First-principles data

| compound | symmetry | case | functional | remark | result |
|---|---|---|---|---|---|
| MoCrV4 | Cmmm, No. 65 | - | HISS | - | density of states within about 0.2 eV of the Fermi level 0.779 states/eV per atom |
| GaTa2Se2 | R-3m, No. 166 | - | LAK | - | density of states within about 0.2 eV of the Fermi level 0.421 states/eV per atom |
| SnCoLa5 | P4/mmm, No. 123 | (001)-plane biaxial strain: -3.6% | LDA | doubtful | density of states within about 0.2 eV of the Fermi level 1.142 states/eV per atom |
| Cu2AgCl4 | P-42m, No. 111 | under 4 GPa | WC | doubtful: the average over energy may be far from the value at the Fermi level itself, and can even change the other way | density of states within about 0.2 eV of the Fermi level 0.982 states/eV per atom |
| In2AuNi2 | P3m1, No. 156 | under 4 GPa | PBEsol | - | density of states within about 0.2 eV of the Fermi level 0.501 states/eV per atom |
| InCuCo4 | F-43m, No. 216 | spin arrangement: tetrahedral | LDA | - | density of states within about 0.2 eV of the Fermi level 1.727 states/eV per atom; largest spin moment on one atom 0.627 μB |
| AlPtFe | P6_3/mmc, No. 194 | - | PBEsol | - | density of states within about 0.2 eV of the Fermi level 0.948 states/eV per atom; spin polarisation near the Fermi level -61.10 %; shear modulus (Hill average) 37.29 GPa; Young's modulus (Hill average) 104.5 GPa; elastic constant C11 279.1 GPa; elastic constant C12 175.7 GPa |
| Fe5CoPd2Ni2 | P4/mmm | -2% biaxial strain in the (001) plane | HISS | - | density of states within about 0.2 eV of the Fermi level 0.381 states/eV per atom; spin polarisation near the Fermi level -51.85 %; largest spin moment on one atom 3.369 μB |